{"compound": "Zn0.375Cd0.625S0.1875Se0.8125/GaAs0.0625P0.3125Sb0.625 on InP(110)", "method": "HSE06+SOC", "valence band discontinuity ΔEv (positive if higher in the first layer) [eV]": -1.369, "calculated Eg(first layer) [eV]": 1.742, "calculated Eg(second layer) [eV]": 0.837}